aqueous oxidation of the Si-Si bond of SiH3-SiH3 (a cluster model of silicon) by H2O2, stepwise oxidation mechanism, 3 additional explicit waters, etchant concentration 1 mol/L | ωB97M-V/C-PCM//B3LYP-D4 (remark: this method missed its lab check) | overall free-energy barrier ΔG‡ (25 °C, largest climb from the reactants or any earlier minimum): 144.6 kJ/mol | log10 of the per-bond transition state theory rate in s⁻¹ at 25 °C in 1 M etchant: -12.5